Simulation summary

## YAuSi in P6$_3$/mmc, $\mathrm{Sn_{Si}}$ center, site fraction 1/8
DFT (PBEsol) results
average DOS within approximately ±0.4 eV of the Fermi level: 0.464 states/eV per atom

## LaGaAl in P6$_3$/mmc
DFT (PBEsol) results
average DOS within approximately ±0.4 eV of the Fermi level: 0.690 states/eV per atom

## CaGe$_3$S$_4$ in Pm
r²SCAN+rVV10 results
Poisson's ratio (Hill): 0.233

## NbPtPd$_4$ in Cmmm, $\mathrm{V_{Pt}}^{0}$ center, 36-atom simulation cell
DFT (r2SCAN) results
average DOS within approximately ±0.4 eV of the Fermi level: 0.623 states/eV per atom

## Li$_2$Cd$_2$Ti in P4/m
SevenNet-0 (machine-learned potential) results
C$_{44}$: 23.60 GPa
largest normal-mode wavenumber at the simulation cell's Brillouin-zone center: 352.6 1/cm
Poisson's ratio (Hill): 0.338
longitudinal sound velocity v$_l$ (polycrystalline): 3.182 km/s
speed of sound (shear waves, polycrystal): 1.573 km/s
Debye temperature from elastic wave velocities: 201.0 K

## C40 CrSi2 in P6222, (0001) surface, 10.5 Å film
hybrid DFT (HSE06) results
calculated bandgap: 0.31 eV
measured: bulk CrSi2 (P6222): band gap 0.3 eV (approximate)

## ZrCo$_3$Si$_2$ in C2/m
DFT (PBEsol) results
average DOS within approximately ±0.4 eV of the Fermi level: 0.724 states/eV per atom

## Rb$_2$CdNiF$_6$ in Fm-3m
hybrid DFT (HSE06) results
remark: not the ground state; doubtful: two programs disagree under PBEsol
calculated bandgap: 5.39 eV